Q: What does r²SCAN give for BaEuSi4 (I-4m2)?
A: The largest local moment is 6.77 Bohr magnetons, the saturation magnetization is 0.00 T, the magnitude of the spin polarization at the Fermi level is 0.0 % and the magnetic energy difference ΔE = E_other − EFM (lowest-energy other order) is -9.5 meV per magnetic atom.

Q: What does r2SCAN+U give for Li4Cr3F12 (Pnnn)?
A: The V/N is 10.8 Å³ per atom.

Task: estimate the r²SCAN result for K2Cd(N3)4 (P-4).
Answer: V/N 20.3 Å³ per atom

Q: What does r²SCAN give for MgAl2H8 (C2/m)?
A: The mass density is 1.36 g/cc, the formation energy with respect to competing phases is 22 meV per atom and the cohesive energy per atom is 2.61 eV/atom.
Measurements on MgAl2H8 (P-3m1) find a density of 1.1 g/cm³.

Task: estimate the r2SCAN+U result for CoFe2TcO6 (R3).
Answer: largest local moment 3.92 Bohr magnetons and magnetic energy difference ΔE = E_other − EFM (lowest-energy other order) -203 meV per magnetic atom

Q: What does GGA-PBE give for Zr6SiSb2 (P-62m) (species: H2, start: crystal)?
A: The energy release (−ΔE) on reactive uptake of H2 is 1.30 eV per molecule and the first-step H2 uptake by mass is 0.53 %.

Q: What does r²SCAN give for Sr2Cu2SnSe4 (R-3m)?
A: The net magnetic moment μ is 0.00 Bohr magnetons per atom.

Task: estimate the r2SCAN+rVV10 result for CsTiBr3 (Cmcm).
Answer: mass density 4.47 g/cc, formation energy with respect to competing phases -49 meV per atom and cohesive energy per atom 3.74 eV/atom

Q: What does r²SCAN give for RbTlSn2Se6 (P1)?
A: The net magnetic moment μ is 0.00 Bohr magnetons per atom.

Task: estimate the r2SCAN+U result for BeAl2VO6 (P212121).
Answer: calculated min. direct gap 1.37 eV

Q: What does r2SCANh give for CsLiS (P213)?
A: The calculated Eg is 4.21 eV.

Q: What does r2SCAN+rVV10 give for W2O5Cl2 (C2/c)?
A: The bulk modulus K is 45 GPa.